Computed values

| Formula | Theory | Remark | Result |
|---|---|---|---|
| amorphous Si₀.₆₇Ge₀.₁₈Na₀.₁₅O₁.₇₈ | r²SCAN with HSE06's shift | a learned potential made the glass | theoretical Tauc-plot optical bandgap 5.996 eV; optical constant n at 633 nm 1.522 |
| amorphous SnZnOx (Sn:Zn = 72:28) | r²SCAN+rVV10 | a learned potential made the glass | volumetric mass density 6.425 g/cm³; Young modulus 115.382 GPa; mean coordination of the cations 5.530; average bond length 2.054 Å; energy of formation -1.711 eV atom⁻¹ |
| amorphous hafnium strontium yttrium oxynitride (Hf₀.₅₂Sr₀.₃₉Y₀.₀₉O₁.₄₀₆N₀.₁₀₆) | r²SCAN+rVV10 | a learned potential made the glass | minimum thermal conductivity at 300 K (Cahill-Pohl model) 0.77 W/m-K; Cahill–Pohl κ_min in the high-temperature limit 0.84 W/m-K; longitudinal sound velocity vl 4.48 km s⁻¹; transverse sound speed cT 2.33 km s⁻¹ |
| amorphous Si72La28 oxynitride with 69% N | r²SCAN+rVV10 | a learned potential made the glass; this method failed its lab check; its conductivities tend to be low | Allen-Feldman thermal conductivity at 600 K 0.995 W/m-K |
| amorphous Te₀.₆₆Si₀.₂₃Ge₀.₁₁ | r²SCAN+rVV10 | a learned potential made the glass; this method failed its lab check; its conductivities tend to be low | Allen-Feldman thermal conductivity at 600 K 0.117 W/m-K |
| amorphous Ta₀.₅₉Lu₀.₂₂Si₀.₁₉O₂.₁₉ | r²SCAN+rVV10 | a learned potential made the glass | density d 7.02 g/cm³ |
| amorphous Zr₀.₂₁Si₀.₁Te₀.₆₉Ox | r²SCAN+rVV10 | a learned potential made the glass | minimum thermal conductivity at 300 K (Cahill-Pohl model) 0.66 W/m-K; Cahill–Pohl κ_min in the high-temperature limit 0.69 W/m-K; longitudinal sound velocity vl 3.62 km s⁻¹; transverse sound speed cT 2.07 km s⁻¹ |
| amorphous Al₀.₄₆Hf₀.₂₇Ti₀.₂₇O₁.₇₇ | r²SCAN+rVV10 | a learned potential made the glass | volumetric mass density 5.379 g/cm³; Young modulus 142.041 GPa; mean coordination of the cations 5.401; average bond length 1.945 Å; energy of formation -3.387 eV atom⁻¹ |